DFT results

Within DFT-r2SCAN, the (100) surface of YbPdIn2 in Cmcm (ending in YbPdIn2 over YbPdIn2) is found to have a tensile surface stress averaged over directions of 0.8 N/m.
The (100) surface of TiIrGe in Pnma (ending in Ti over Ir) was studied in DFT-r2SCAN, where its tensile surface stress averaged over directions equals -2.7 N/m.
Within DFT-r2SCAN, a (110)-oriented rock-salt holmium monoselenide surface (HoSe-terminated, with HoSe beneath) is found to have a tensile surface stress averaged over directions of 1.3 N/m.
a (100)-oriented Ni$_8$Ge surface in I4/mmm (terminated by half a plane of Ni$_2$Ge, with 3 Ni beneath) was studied in DFT-r2SCAN, where its tensile surface stress averaged over directions equals 2.4 N/m.
a (10$\bar{1}$)-oriented Sc$_2$Se$_2$S surface in C2/m (Sc$_2$Se$_2$S-terminated, with Sc$_2$Se$_2$S beneath) was studied in DFT-r2SCAN, where its tensile surface stress averaged over directions equals 1.1 N/m.
The (110) surface of ErCu4Au in F-43m (ending in half a plane of Cu over ErCu2Au) was studied in DFT-r2SCAN, where its tensile surface stress averaged over directions equals 1.3 N/m.
a (01$\bar{1}$2)-oriented Ba$_4$O$_3$ surface in R$\bar{3}$m (terminated by half a plane of O, with Ba beneath) was studied in r2SCAN+rVV10, where its tensile surface stress averaged over directions equals 0.0 N/m.
The (100) surface of MnNbF6 in Fm-3m (ending in F over MnNbF4) was studied in r2SCAN+U, where its tensile surface stress averaged over directions equals 0.7 N/m.
Within DFT-r2SCAN, a (10$\bar{1}$)-oriented Ca$_2$PdCu surface in P2$_1$/m (Cu-terminated, with Ca beneath) is found to have a tensile surface stress averaged over directions of 0.0 N/m.
Within DFT-r2SCAN, a (103)-oriented Sc$_4$In$_2$O surface in I4/mmm (terminated by half a plane of ScO, with In beneath) is found to have a tensile surface stress averaged over directions of 0.3 N/m.
A (110) slab of gold(III) phosphate (AuPO$_4$) in C2/c (terminated by half a plane of Au, with 2 O beneath) was studied in DFT-r2SCAN, where its tensile surface stress averaged over directions equals -0.7 N/m.
Within DFT-r2SCAN, a (010)-oriented Y$_3$Rh surface in Pnma (Y-terminated, with YRh beneath) is found to have a tensile surface stress averaged over directions of 0.5 N/m.
The (010) surface of Ti6Ge5 in Ibam (ending in half a plane of Ge over Ti) was studied in DFT-r2SCAN, where its tensile surface stress averaged over directions equals 2.5 N/m.
a (10$\bar{1}$0)-oriented LiHg$_3$ surface in P6$_3$/mmc (terminated by 2 Hg, with LiHg beneath) was studied in DFT-r2SCAN, where its tensile surface stress averaged over directions equals 0.2 N/m.
a (001)-oriented Y$_2$BiWO$_8$ surface in Cmmm (terminated by half a plane of BiO$_2$, with Y beneath) was studied in DFT-r2SCAN, where its tensile surface stress averaged over directions equals 1.8 N/m.
Within DFT-r2SCAN, a (100)-oriented Y$_2$CuGa$_2$ surface in C2/m (terminated by Ga (out of YGa), with Y (out of YGa) and Ga beneath) is found to have a tensile surface stress averaged over directions of 0.4 N/m.
Within r2SCAN+rVV10, the (100) surface of Ba2YInTe5 in Cmc21 (ending in half a plane of Ba2YInTe5 over Ba2YInTe5) is found to have a tensile surface stress averaged over directions of 0.2 N/m.
The (100) surface of YCoSn in Pnma (ending in Y over Co) was studied in DFT-r2SCAN, where its tensile surface stress averaged over directions equals 1.0 N/m.
Within DFT-r2SCAN, the (101) surface of MnSi2 in P4/mmm (ending in Si over Mn) is found to have a tensile surface stress averaged over directions of -1.2 N/m.
The (110) surface of rock-salt LuSe in Fm-3m (ending in half a plane of LuSe over LuSe) was studied in DFT-r2SCAN, where its tensile surface stress averaged over directions equals 1.3 N/m.
Within DFT-r2SCAN, the (001) surface of Ba2Ag2NiO2Se2 in I4/mmm (ending in half a plane of Ag over Se) is found to have a tensile surface stress averaged over directions of 0.0 N/m.
Within DFT-r2SCAN, a (20$\bar{1}$) slab of niobium diantimonide (NbSb$_2$) in C2/m (Sb-terminated, with Sb and Nb beneath) is found to have a tensile surface stress averaged over directions of 1.3 N/m.
a (01$\bar{1}$)-oriented Lu$_2$Cu(SO$_4$)$_2$(TeO$_3$)$_2$ surface in P$\bar{1}$ (O-terminated, with O, half a plane of S, O, O and Lu beneath) was studied in DFT-r2SCAN, where its tensile surface stress averaged over directions equals 0.6 N/m.
Within DFT-r2SCAN, a (10$\bar{1}$0)-oriented ErPdSn surface in P$\bar{6}$2m (terminated by half a plane of ErPdSn, with Sn beneath) is found to have a tensile surface stress averaged over directions of 1.4 N/m.